We ran DFT (r2SCAN) on a sheet of Ge3H and found that its ionisation energy is 4.53 eV.

When a (10-10)-oriented surface of hexagonal InN (12.4 Å thin film) is calculated with rev-vdW-DF2, the ionisation energy is 5.40 eV.

When the (110) surface of SiO2 (I-4) (18.8 Å film) is calculated with PBE0@PBE, the ionisation energy is 9.92 eV. As measured, SiO2 (amorphous) has an ionisation energy of 9.4 eV.

When a (110)-oriented surface of zinc blende GaAs (F-43m) (16.1 Å thin film) is calculated with HSEsol, the ionisation energy is 5.37 eV. As measured, it has an ionisation energy of 5.47 eV ((110) face, 300 K, photoelectric threshold).